{"compound": "Mo(110) (clean surface)", "system": "hexanethiol adsorbed, 1.12 nm² supercell", "method": "transition-state theory on r2SCAN+rVV10", "Arrhenius activation energy of molecular desorption (250 °C) [eV]": 2.20, "log10 of the prefactor of molecular desorption in s⁻¹ (250 °C)": 18.5, "log10 of the rate constant of molecular desorption in s⁻¹ (150 °C)": -7.8, "log10 of the rate constant of molecular desorption in s⁻¹ (250 °C)": -2.7, "log10 of the rate constant of molecular desorption in s⁻¹ (350 °C)": 0.7, "log10 of the rate constant of molecular desorption in s⁻¹ (450 °C)": 3.1}
{"compound": "the gas-phase dissociative ionization e⁻ + ZnEt(nPr) → Zn(nPr)⁺ + C2H5 + 2 e⁻", "method": "B2GP-PLYP-D3(BJ)//ωB97X-D3(BJ)", "remark": "not checked against measurements", "thermochemical threshold energy at 0 K [eV]": 9.54}
{"compound": "S at the Σ7 (111) twist grain boundary in fcc Cu", "system": "dopant on Cu site, 0.86 dopant atoms/nm²", "method": "LAK + Landauer transport", "remark": "the same calculation in r2SCAN missed its lab check on pure metals' clean boundaries; the solute changed the boundary's structure; may not be converged", "specific resistance added to the clean boundary's [fΩ m²]": 0.069, "specific resistance [fΩ m²]": 0.173, "mean electron reflection probability [%]": 16.2, "Landauer conductance per area [×10¹⁵ S/m²]": 0.9350}
{"compound": "TiSi2", "space_group": "Fddd", "system": "Si on the Ti site (Si(Ti)), axes labelled so that c > b > a", "method": "r2SCAN + dilute-defect thermodynamics", "remark": "not checked against measurements", "effective (Arrhenius) formation energy at 300 °C (stoichiometric crystal) [eV]": 3.21, "effective (Arrhenius) formation energy at 300 °C (0.2 at.% excess Si) [eV]": 0.00, "effective (Arrhenius) formation energy at 300 °C (0.2 at.% excess Ti) [eV]": 5.56}